Relaxed structures from a DFT study of CO adsorbed on Si-terminated PtSi(011) (axes b < a < c) precovered with 15.8 Si per nm²

They can include metastable forms and reference structures, such as a clean host or a free molecule. Learned potentials proposed many of the starting structures, and made any amorphous part.

A slab (COPt48Si73), relaxed in rev-vdW-DF2 with the first 48 atoms held:
123
Lattice="13.2958 0 0 -5.9615 11.8844 0 0 0 25" pbc="T T F"
Si 6.135 1.099 6
Si 12.101 1.52 6
Si 1.321 4.07 6
Si 7.286 4.491 6
Si -3.494 7.041 6
Si 2.472 7.462 6
Si 4.988 10.012 6
Si -2.342 10.433 6
Pt 3.877 0.831 6.859
Pt 8.06 2.352 6.859
Pt -0.938 3.802 6.859
Pt 3.245 5.323 6.859
Pt 7.544 6.773 6.859
Pt -1.569 8.294 6.859
Pt 2.729 9.744 6.859
Pt 6.912 11.265 6.859
Pt 10.164 0.376 7.21
Pt 1.167 1.826 7.21
Pt 5.35 3.347 7.21
Pt 9.648 4.797 7.21
Pt 0.535 6.318 7.21
Pt 4.834 7.768 7.21
Pt -4.279 9.289 7.21
Pt 0.019 10.739 7.21
Si 7.906 0.108 8.069
Si 10.422 2.658 8.069
Si 3.091 3.079 8.069
Si 5.607 5.629 8.069
Si -1.723 6.051 8.069
Si 0.793 8.601 8.069
Si 6.758 9.022 8.069
Si -4.021 11.572 8.069
Si 4.608 0.151 9.099
Si 7.124 2.701 9.099
Si -0.206 3.122 9.099
Si 2.31 5.672 9.099
Si 8.275 6.093 9.099
Si -2.505 8.643 9.099
Si 3.461 9.065 9.099
Si 5.977 11.615 9.099
Pt 0.567 0.984 9.958
Pt 4.866 2.433 9.958
Pt 9.049 3.955 9.958
Pt 0.051 5.405 9.958
Pt 4.234 6.926 9.958
Pt 8.533 8.376 9.958
Pt -0.58 9.897 9.958
Pt 3.719 11.347 9.958
Pt 6.963 0.46 10.324
Pt 11.147 1.969 10.279
Pt 2.132 3.406 10.311
Pt 6.356 4.935 10.256
Pt -2.696 6.363 10.287
Pt 1.515 7.897 10.311
Pt 5.817 9.356 10.349
Pt -3.308 10.868 10.305
Si 2.903 1.288 11.133
Si -1.906 4.256 11.132
Si 4.098 4.656 11.12
Si 6.587 7.208 11.145
Si -0.748 7.626 11.112
Si 1.764 10.201 11.102
Si 8.869 1.738 11.194
Si 7.737 10.613 11.184
Si -0.346 1.284 12.233
Si 5.578 1.725 12.216
Si 0.758 4.642 12.223
Si 3.294 7.197 12.213
Si 9.28 7.607 12.223
Si -1.535 10.226 12.188
Si 4.413 10.559 12.188
Si 8.086 4.266 12.284
Pt 10.571 0.964 12.919
Pt 5.762 4.008 12.969
Pt 10.064 5.489 13.14
Pt 0.988 6.896 13.078
Pt -3.841 9.896 13.083
Pt 0.424 11.49 13.101
Pt 1.614 2.587 13.151
Pt 5.204 8.436 13.153
Pt 2.495 9.366 13.248
Pt 3.635 0.477 13.291
Pt -1.169 3.417 13.322
Pt 3.11 5.021 13.336
Pt -1.668 8.005 13.316
Pt 7.314 6.467 13.4
Pt 7.859 2.086 13.507
Pt 6.728 10.917 13.48
Si 3.906 2.798 14.13
Si 1.349 0.296 14.199
Si -0.973 5.752 14.18
Si 7.609 8.729 14.218
Si 0.222 9.294 14.169
Si 2.742 11.703 14.168
Si 9.891 3.2 14.297
Si 5.052 6.159 14.268
Si 11.306 0.266 15.27
Si -0.306 11.809 15.447
Si 4.374 8.587 15.517
Si -1.149 2.447 15.641
Si 1.028 6.416 15.609
Si -3.393 9.584 15.57
Si 1.145 2.092 15.693
Si 6.644 2.087 15.687
Si 10.197 5.444 15.731
Si 2.852 5.027 15.843
Si 8.059 6.407 15.766
Si 2.017 8.621 15.767
Si -1.473 8.338 15.899
Si -2.643 11.809 15.859
Si 6.202 10.029 16.013
Si 8.778 1.729 16.418
Si 3.383 11.363 16.424
Si 3.921 3.041 16.49
Si 4.491 6.536 16.636
C 5.77 3.419 16.673
Si 8.059 8.634 16.698
Si 0.233 9.854 16.713
Si 6.359 5.174 16.817
Si -1.06 6.213 16.826
Si 10.36 3.381 16.878
Si 2.556 1.454 17.517
O 6.382 3.925 17.961

A slab (COPt48Si73), relaxed in rev-vdW-DF2 with the first 48 atoms held:
123
Lattice="13.2958 0 0 -5.9615 11.8844 0 0 0 25" pbc="T T F"
Si 6.135 1.099 6
Si 12.101 1.52 6
Si 1.321 4.07 6
Si 7.286 4.491 6
Si -3.494 7.041 6
Si 2.472 7.462 6
Si 4.988 10.012 6
Si -2.342 10.433 6
Pt 3.877 0.831 6.859
Pt 8.06 2.352 6.859
Pt -0.938 3.802 6.859
Pt 3.245 5.323 6.859
Pt 7.544 6.773 6.859
Pt -1.569 8.294 6.859
Pt 2.729 9.744 6.859
Pt 6.912 11.265 6.859
Pt 10.164 0.376 7.21
Pt 1.167 1.826 7.21
Pt 5.35 3.347 7.21
Pt 9.648 4.797 7.21
Pt 0.535 6.318 7.21
Pt 4.834 7.768 7.21
Pt -4.279 9.289 7.21
Pt 0.019 10.739 7.21
Si 7.906 0.108 8.069
Si 10.422 2.658 8.069
Si 3.091 3.079 8.069
Si 5.607 5.629 8.069
Si -1.723 6.051 8.069
Si 0.793 8.601 8.069
Si 6.758 9.022 8.069
Si -4.021 11.572 8.069
Si 4.608 0.151 9.099
Si 7.124 2.701 9.099
Si -0.206 3.122 9.099
Si 2.31 5.672 9.099
Si 8.275 6.093 9.099
Si -2.505 8.643 9.099
Si 3.461 9.065 9.099
Si 5.977 11.615 9.099
Pt 0.567 0.984 9.958
Pt 4.866 2.433 9.958
Pt 9.049 3.955 9.958
Pt 0.051 5.405 9.958
Pt 4.234 6.926 9.958
Pt 8.533 8.376 9.958
Pt -0.58 9.897 9.958
Pt 3.719 11.347 9.958
Pt 6.95 0.447 10.268
Pt 11.15 1.96 10.274
Pt 2.12 3.402 10.257
Pt 6.359 4.929 10.297
Pt -2.7 6.363 10.287
Pt 1.509 7.9 10.32
Pt -3.315 10.875 10.321
Pt 5.829 9.364 10.37
Si 2.92 1.284 11.135
Si 8.883 1.703 11.106
Si -1.917 4.248 11.135
Si 4.089 4.64 11.063
Si -0.76 7.639 11.107
Si 1.763 10.204 11.119
Si 6.575 7.209 11.168
Si 7.731 10.63 11.254
Si -0.406 1.248 12.194
Si 0.759 4.693 12.19
Si 3.292 7.177 12.216
Si 9.247 7.608 12.21
Si -1.577 10.243 12.188
Si 4.428 10.533 12.209
Si 5.581 1.825 12.301
Si 7.995 4.279 12.273
Pt 10.603 0.926 12.937
Pt 1.546 2.539 12.958
Pt 0.407 11.515 13.009
Pt 10.048 5.501 13.119
Pt 0.986 6.915 13.103
Pt -3.899 9.865 13.066
Pt 5.228 8.423 13.175
Pt 3.569 0.475 13.346
Pt 8.008 2.029 13.325
Pt -1.156 3.458 13.326
Pt 3.167 4.93 13.266
Pt -1.695 8.017 13.302
Pt 2.498 9.351 13.285
Pt 7.302 6.404 13.393
Pt 6.748 10.988 13.63
Pt 5.92 3.77 13.914
Si 0.199 9.32 14.136
Si 9.891 3.251 14.242
Si -0.969 5.797 14.187
Si 2.698 11.673 14.165
Si 3.74 2.754 14.284
Si 4.976 6.128 14.263
Si 7.573 8.733 14.255
Si 1.275 0.517 14.384
Si 5.532 0.057 15.285
Si 0.774 3.066 15.296
Si 11.171 0.228 15.357
Si -3.444 9.541 15.537
Si 1.049 6.552 15.624
Si 4.371 8.445 15.556
Si 10.151 5.543 15.67
Si 11.876 2.424 15.754
Si 2.687 4.935 15.792
Si 8.066 6.633 15.815
Si 2.023 8.762 15.825
Si 6.203 2.358 15.854
Si -1.51 8.33 15.888
Si -2.743 11.732 15.86
Si 8.446 1.887 16.035
Si 6.117 10.005 16.029
Si 6.405 5.024 16.102
Si 3.15 11.548 16.488
Si 3.139 2.752 16.613
Si 0.116 9.971 16.596
Si 4.503 6.341 16.67
Si 10.036 3.464 16.811
Si -1.053 6.176 16.777
Si 8.02 8.774 16.812
Si 1.414 1.094 16.887
C 4.957 2.472 17.387
O 5.244 2.207 18.526

A slab (COPt48Si73), relaxed in rev-vdW-DF2 with the first 48 atoms held:
123
Lattice="13.2958 0 0 -5.9615 11.8844 0 0 0 25" pbc="T T F"
Si 6.135 1.099 6
Si 12.101 1.52 6
Si 1.321 4.07 6
Si 7.286 4.491 6
Si -3.494 7.041 6
Si 2.472 7.462 6
Si 4.988 10.012 6
Si -2.342 10.433 6
Pt 3.877 0.831 6.859
Pt 8.06 2.352 6.859
Pt -0.938 3.802 6.859
Pt 3.245 5.323 6.859
Pt 7.544 6.773 6.859
Pt -1.569 8.294 6.859
Pt 2.729 9.744 6.859
Pt 6.912 11.265 6.859
Pt 10.164 0.376 7.21
Pt 1.167 1.826 7.21
Pt 5.35 3.347 7.21
Pt 9.648 4.797 7.21
Pt 0.535 6.318 7.21
Pt 4.834 7.768 7.21
Pt -4.279 9.289 7.21
Pt 0.019 10.739 7.21
Si 7.906 0.108 8.069
Si 10.422 2.658 8.069
Si 3.091 3.079 8.069
Si 5.607 5.629 8.069
Si -1.723 6.051 8.069
Si 0.793 8.601 8.069
Si 6.758 9.022 8.069
Si -4.021 11.572 8.069
Si 4.608 0.151 9.099
Si 7.124 2.701 9.099
Si -0.206 3.122 9.099
Si 2.31 5.672 9.099
Si 8.275 6.093 9.099
Si -2.505 8.643 9.099
Si 3.461 9.065 9.099
Si 5.977 11.615 9.099
Pt 0.567 0.984 9.958
Pt 4.866 2.433 9.958
Pt 9.049 3.955 9.958
Pt 0.051 5.405 9.958
Pt 4.234 6.926 9.958
Pt 8.533 8.376 9.958
Pt -0.58 9.897 9.958
Pt 3.719 11.347 9.958
Pt 6.948 0.437 10.309
Pt 11.153 1.951 10.288
Pt 2.107 3.394 10.279
Pt 6.35 4.929 10.314
Pt -2.696 6.365 10.284
Pt 1.538 7.887 10.299
Pt -3.323 10.864 10.298
Pt 5.83 9.372 10.382
Si -0.722 7.615 11.003
Si 2.903 1.279 11.105
Si 8.895 1.695 11.122
Si -1.916 4.242 11.131
Si 4.076 4.644 11.052
Si 1.77 10.198 11.12
Si 6.574 7.217 11.171
Si 7.736 10.639 11.262
Si -0.362 1.274 12.234
Si 0.755 4.684 12.213
Si 3.296 7.228 12.22
Si 9.197 7.632 12.195
Si -1.551 10.241 12.186
Si 4.418 10.576 12.223
Si 5.612 1.786 12.263
Si 8.04 4.299 12.258
Pt 10.637 0.949 13.029
Pt 1.565 2.588 13.082
Pt 10.027 5.493 13.113
Pt 0.994 6.942 13.09
Pt -1.768 7.909 13.067
Pt -3.847 9.902 13.064
Pt 0.396 11.494 13.122
Pt 5.205 8.482 13.184
Pt 3.604 0.511 13.272
Pt 8.013 2.032 13.343
Pt -1.15 3.456 13.327
Pt 3.158 4.968 13.251
Pt 2.445 9.396 13.327
Pt 7.315 6.486 13.423
Pt 5.954 3.872 13.644
Pt 6.796 10.999 13.656
Si 0.097 9.179 14.058
Si 3.816 2.781 14.186
Si 9.907 3.286 14.213
Si -0.946 5.806 14.154
Si 4.958 6.199 14.231
Si 2.716 11.693 14.178
Si 7.636 8.776 14.259
Si 1.375 0.49 14.402
Si 5.696 0.155 15.393
Si 11.343 0.293 15.443
Si -3.226 9.544 15.494
Si 1.092 2.822 15.617
Si 1.129 6.58 15.631
Si 4.491 8.464 15.616
Si -1.262 2.548 15.707
Si 10.272 5.677 15.681
Si 6.072 2.585 15.812
Si 2.737 4.892 15.77
Si 8.158 6.684 15.834
Si 2.147 8.757 15.762
Si -2.594 11.761 15.81
Si 6.446 5.08 15.944
Si 8.384 2.192 16.006
Si -1.103 8.674 16.091
Si 6.234 10.033 16.075
Si 9.166 0.036 16.507
Si 3.774 2.867 16.606
Si 4.552 6.332 16.663
Si 10.161 3.583 16.778
Si -0.968 6.379 16.76
Si 8.196 8.837 16.803
Si 1.189 10.646 16.809
Si 2.108 1.296 17.25
C -0.326 9.728 17.698
O -0.848 9.773 18.773
